| compound | space group | functional | remark | alloy formation enthalpy from the P-3m1 parent compounds Zr2C and Ta2C [meV atom⁻¹] |
|---|---|---|---|---|
| ZrTa7C4 | P3m1 | r2SCAN+SOC | doubtful: it includes the strain energy of another functional's geometry | 19.28 |